zinc bromide in P-3m1 | r²SCAN+D3(BJ) (remark: without LO-TO splitting) | highest-frequency Γ mode without LO–TO splitting: 198 cm-1
Zr6PdIn in Pm-3 | DFT-PBEsol (remark: without LO-TO splitting) | highest-frequency Γ mode without LO–TO splitting: 236 cm-1
HfAuZn2 in F-43m | DFT-r2SCAN (remark: without LO-TO splitting) | highest-frequency Γ mode without LO–TO splitting: 162 cm-1
Heusler TiFe2Sn in Fm-3m, +5.4% shear strain between [001] and [110] | DFT-r2SCAN (remark: without LO-TO splitting) | highest-frequency Γ mode without LO–TO splitting: 289 cm-1